DFT (r2SCAN) run on Li2CdGeSe2Te2 (Fmm2), +1% biaxial strain in the (010) plane finished: E_strain = 1.042 meV/atom, average in-plane stress (tensile positive) = 0.597 GPa
TPSSh run on monoclinic RbVCl6 (C2/m, #12) (remark: doubtful: it relaxed to a cell whose proportions differ from the given one's by over 8%) finished: volume = 35.1 Å³ per atom
DFT (r2SCAN) run on In4Al2P3Sb3 (P3m1), +0.8% uniaxial strain along [11-20] finished: E_strain = 0.318 meV/atom, stress along the uniaxial loading direction (positive for tension) = 0.549 GPa
DFT (LDA) run on orthorhombic Ga2Sb4N3As3 (Pmm2, #25) finished: calculated energy gap = 0.00 eV
DFT (r2SCAN) run on rhombohedral Al5N2P2As (R3m, #160), -2% [1-100] uniaxial strain finished: lattice parameter a = 3.540 Å, c lattice constant = 44.76 Å, density = 3.032 g/cm³, mean nearest-neighbour distance = 2.105 Å, shortest P nearest-neighbour distance = 2.264 Å, distance from phosphorus to the furthest atom in its first coordination sphere = 2.343 Å
OFR2 run on monoclinic BaN2 (C2/c, #15) finished: density of states within about 0.2 eV of the Fermi energy = 0.481 states/eV per atom
r²SCAN+D3(BJ) run on monoclinic Cs3RbAu2AsP (Pm, #6) (remark: doubtful) finished: direction-averaged optical dielectric constant = 6.216, directionally averaged long-wavelength refractive index = 2.493
PET-OMAD-S (machine-learned potential) run on InCdBiBr2Cl4 (C2) finished: ΔEf = -0.96 eV atom⁻¹
DFT (r2SCAN) run on trigonal Sn2GeSTe2 (P3m1, #156), at p = 4 GPa (remark: doubtful) finished: mean κ_lat (T = 300 K) = 1.206 W/m-K, basal-plane (⊥ c) lattice thermal conductivity at T = 300 K = 1.221 W/m-K, lattice contribution to the c-axis thermal conductivity at 300 K = 1.175 W/m-K, lattice thermal conductivity (κxx + κyy + κzz)/3 at 300 K with one isotope per element = 1.210 W/m-K
PBEsol+D3 run on LaFClI (R3m), -1.5% biaxial strain in the (0001) plane finished: E_strain = 5.054 meV/atom, average in-plane stress (tensile positive) = -2.125 GPa
MS2 run on cubic CaMgAgY (F-43m, #216) finished: calculated energy gap = 0.00 eV
SevenNet-0 (machine-learned potential) run on CdHg6S7 (R3m) finished: incompressibility = 46 GPa
SevenNet-0 (machine-learned potential) run on orthorhombic CsLu2F7 (Cmmm, #65) finished: Debye temperature ΘD from the average sound velocity = 308.3 K
DFT (LDA) run on hexagonal CsAlSi (P63/mmc, #194) finished: lowest Γ-point phonon frequency excluding acoustic modes (imaginary reported as negative) = 38.85 cm-1
DFT (r2SCAN) run on cubic CrMn2Ni (Fm-3m, #225), +3.6% biaxial strain in (001), no Poisson relaxation finished: lowest Γ-point phonon frequency excluding acoustic modes (imaginary reported as negative) = 146.4 cm-1
DFT-PBEsol run on scheelite-type ZrGeO4, +1.6% biaxial strain in (100), no Poisson relaxation finished: lowest Γ-point phonon frequency excluding acoustic modes (imaginary reported as negative) = 156.6 cm-1